DFT results

Crystal & Symmetry & Theory & Result \\
\hline
GaPt$_{6}$Ni & P4/mmm & r2SCAN & average QTAIM charge of Ni 0.62 e; average QTAIM charge of Pt -0.27 e; average QTAIM charge of Ga 1.01 e \\
RuY$_{5}$ & P4/mmm & r2SCAN & average QTAIM charge of Y 0.47 e \\